With r2SCAN+rVV10, we obtain for TiPu₂Rb₂S₆ (space group C2/m) a net spin moment of 0.91 Bohr magnetons per atom.

With r²SCAN, we obtain for ScPd₂F₈ (space group C2/m) a net spin moment of 0.00 Bohr magnetons per atom.

With r2SCAN+U, we obtain for MnAsO₄ (space group Pnma) a net spin moment of 0.00 Bohr magnetons per atom.

Calculations on U₂TlRb₃Te₆ (space group C2/m) with r2SCAN+rVV10 yield a net spin moment of 0.00 Bohr magnetons per atom.

Calculations on PdSrF₅ (space group C2/c) with r²SCAN yield a net spin moment of 0.00 Bohr magnetons per atom.

Calculations on K₂Cu₂S₃O₁₂ (space group P2₁2₁2₁) with r²SCAN yield a net spin moment of 0.00 Bohr magnetons per atom.

Calculations on SrCa2RhO5 (space group Immm) with r²SCAN yield a net spin moment of 0.00 Bohr magnetons per atom.

With r²SCAN, we obtain for GaCe₂LiS₅ (space group Cmc2₁) a net spin moment of 0.22 Bohr magnetons per atom.